DFT results

H2S adsorbed on OH-terminated amorphous Al2O3 (7.2 OH nm⁻²), molecular adsorption, coverage 0.90 nm⁻² by HSE06-D3//r2SCAN+rVV10 (remark: not checked against measurements; one small patch, and a learned potential made the glass; the surface is metastable, as it has a lower form) -> E_ads (negative for stable adsorption) -0.65 eV
CF2 adsorbed on α-quartz SiO2(0001) with 9.7 geminal silanols per nm², coverage 0.70 per nm², intact by RPA@PBEsol//r2SCAN+rVV10 (remark: not checked against measurements; at best metastable, as a reacted form is lower in r2SCAN+rVV10) -> E_ads (negative for stable adsorption) -0.08 eV
adsorbed SiH2I2 on unpassivated Si(100) with a p(2×2) buckled-dimer reconstruction, molecular adsorption, coverage 0.85 nm⁻² by RPBE-D3//r2SCAN+rVV10 (remark: the same calculation in r2SCAN+rVV10 missed its lab check; at best metastable, as a reacted form is lower in r2SCAN+rVV10) -> E_ads (negative for stable adsorption) -0.73 eV
EtOH adsorbed on Ru(0001), with a full layer of H in fcc hollows, coverage 0.99 per nm², intact by vdW-DF2 (remark: not checked against measurements) -> E_ads (negative for stable adsorption) -0.30 eV